Calculated properties

formula; theory; remark; forward activation barrier from the adsorbed reactant [eV]
decomposition of surface-bound Mo(cyclo-CCHCHCHCH)(CO)2(NO) to adsorbed Mo(CO)2(NO) and adsorbed cyclo-CCHCHCHCH on molybdenum (321); rev-vdW-DF2; "this method missed its lab check; the path may rise further; the barrier may be far too high, as the path may not begin at the reactant's lowest pose; only an estimate, as no saddle converged"; 1.96